Computed values

Formula; System; Functional; Ge-I distance at the transition state (a bond that the reaction forms) [Å]; Ge-H distance at the transition state (a bond that the reaction forms) [Å]; Scissile I–H bond length in the transition structure [Å]; TS bond distance of the Ge–Ge bond cleaved in the reaction [Å]; Lower limit for the imaginary reaction-coordinate frequency of the activated complex [cm^-1]
Ge(100)-(2×1), with one H on each dimer atom; "etch step (*Ge)2GeI2 + HI(g) → (*Ge)GeI3 + *GeH (HI breaking the Ge-Ge back bond; once the site has reacted with 1 HI), 1.28 nm² cell"; r2SCAN+rVV10; 3.67; 1.87; 2.47; 3.11; 290